{"compound": "CoPtGe2Si2", "space_group": "R-3m", "system": "on the lattice of CoNiGe2Si2", "method": "DFT-r2SCAN", "electrical resistivity at 300 K [μΩ cm]": 12.8}
{"compound": "tetragonal Ba3STe2", "space_group": "No. 139", "method": "DFT-PBEsol", "cell volume per atom [Å³/atom]": 38.7}
{"compound": "trigonal Sr2CN2F2", "space_group": "No. 164", "system": "+1% uniaxial deformation along [1-100], cell otherwise fixed", "method": "DFT-HSE06", "theoretical lowest direct band-gap energy E_dir [eV]": 4.923, "energy relative to the unstrained structure [meV atom⁻¹]": 0.499, "σ (uniaxial, tension positive) [GPa]": 0.938}
{"compound": "tetragonal RuZr2HfN4", "space_group": "No. 139", "method": "DFT-r2SCAN", "mass density [g/cc]": 9.344, "mean nearest-neighbour distance [angstrom]": 2.208, "unit cell dimension a [angstrom]": 4.549, "unit cell dimension c [angstrom]": 8.897, "avg. NN distance at the Ru site (6 neighbors) [angstrom]": 2.278}